Computed values

Compound; Symmetry; System; Functional; Remark; Highest optical phonon frequency at Γ [cm⁻¹]; measured
BaGaSnH; No. 156; -; MACE-MPA-0 (machine-learned potential); without LO-TO splitting; 1122; -
clausthalite (lead monoselenide); -; +0.8% [110] uniaxial strain; GGA-PBEsol; without LO-TO splitting; 50; unstrained PbSe (Fm-3m): zone-centre TO phonon 44 cm⁻¹ (300 K)
indium(II) telluride-II; -; -; PET-OMat-S (machine-learned potential); without LO-TO splitting; 67; -
CsP4F13; No. 82; -; SevenNet-l3i5 (machine-learned potential); without LO-TO splitting; 788; -